{"compound": "ordered Mg0.5Zn0.5Sc", "space_group": "P4mm, No. 99", "method": "DFT-PBEsol", "volume [Å³/atom]": 21}
{"compound": "MgO2", "space_group": "Pa-3", "system": "-1% biaxial strain in the (001) plane", "method": "DFT (LDA)", "energy relative to the unstrained cell [meV/atom]": 1.972, "mean in-plane stress, positive in tension [GPa]": -3.315}
{"compound": "PtTeSe", "space_group": "P2/m, No. 10", "method": "DFT-r2SCAN", "density of states within about 0.4 eV of the Fermi level [states/eV per atom]": 0.315}
{"compound": "Zn2SiGeSe6", "space_group": "R3, No. 146", "system": "+0.75% uniaxial strain along [0001]", "method": "r2SCAN+D3(BJ)", "volume [Å³/atom]": 22}
{"compound": "LiCa2AgBr6", "space_group": "R3, No. 146", "method": "DFT-r2SCAN", "remark": "without LO-TO splitting", "top optical phonon [cm-1]": 228}
{"compound": "Hf2Ni2AlSb", "space_group": "I-42d, No. 122", "method": "HLE17", "remark": "doubtful: the gap is so narrow that the bands may be inverted", "mean electron mass [m_e]": 0.40}
{"compound": "aluminum thiophosphate (AlPS4)", "space_group": "I222, No. 23", "method": "MS-PBEl", "remark": "doubtful: it includes the strain energy of another functional's geometry", "energy of formation [eV/atom]": -0.6}
{"compound": "Ca3PbS4", "space_group": "P4/mmm, No. 123", "method": "DFT-PBEsol", "remark": "without LO-TO splitting", "top optical phonon [cm-1]": 275}
{"compound": "Lu2C3N6", "space_group": "R32", "method": "DFT-r2SCAN", "lowest optical phonon at the zone centre (negative if imaginary) [cm⁻¹]": 63.34, "mean electronic relative permittivity": 3.649, "long-wavelength refractive index (mean over directions)": 1.910, "birefringence (extraordinary less ordinary index)": 0.588}
{"compound": "Cs2HgGeSe4", "space_group": "I-4, No. 82", "method": "DFT (LDA)", "remark": "without LO-TO splitting", "top optical phonon [cm-1]": 265}
{"compound": "In2AlGaS4", "space_group": "C2, No. 5", "method": "DFT-HSE06", "computed smallest direct gap [eV]": 2.137}
{"compound": "HfPdCuIn", "space_group": "F-43m, No. 216", "method": "DFT-r2SCAN", "remark": "without LO-TO splitting", "top optical phonon [cm-1]": 159}